First-principles data

When InGa3AlPAs4 (space group Cm) is calculated with PBEsol, the orientationally averaged effective hole mass (harmonic average) is 0.308 m_0.
We ran PBE on Zn2Mg3O5 (space group C2/m) (uniaxial [001] strain of +3%) (remark: doubtful) and found that its orientationally averaged effective hole mass (harmonic average) is 0.993 m_0.
When MgZnSi2N4 (space group P21) is calculated with PBE (remark: doubtful), the orientationally averaged effective hole mass (harmonic average) is 1.299 m_0.
We ran MS2 on Ga3AlAs4 (space group Pmm2) and found that its orientationally averaged effective hole mass (harmonic average) is 0.164 m_0.
When TlSbI4 (space group Cmmm) is calculated with PBE, the orientationally averaged effective hole mass (harmonic average) is 0.340 m_0.
When Al5InSb6 (space group P31m) is calculated with AM05, the orientationally averaged effective hole mass (harmonic average) is 0.178 m_0.
We ran PBEsol on NbTaNa2O6 (space group R3) (remark: doubtful) and found that its orientationally averaged effective hole mass (harmonic average) is 3.245 m_0.
We ran revPBE+D3(BJ) on SiO2 (space group Imma) (+1.6% equibiaxial strain in (100), other strain components zero) (remark: doubtful) and found that its orientationally averaged effective hole mass (harmonic average) is 2.023 m_0.
We ran PBE on Ta2ScLuSe8 (space group Cm) ((010)-plane biaxial strain: +1.5%) (remark: doubtful) and found that its orientationally averaged effective hole mass (harmonic average) is 1.295 m_0.
When rhombohedral NbKO3 (uniaxial [11-20] strain of +0.5%) is calculated with r2SCAN (remark: doubtful), the orientationally averaged effective hole mass (harmonic average) is 1.622 m_0.
We ran PBEsol+D3 on CdSnO2 (space group P4mm) and found that its orientationally averaged effective hole mass (harmonic average) is 0.708 m_0.
We ran PBE on TiHfY2O7 (space group Cm) ((010)-plane biaxial strain: -2%) and found that its orientationally averaged effective hole mass (harmonic average) is 1.470 m_0, its E_strain is 6.498 meV per atom and its mean in-plane stress (negative in compression) is -3.243 GPa.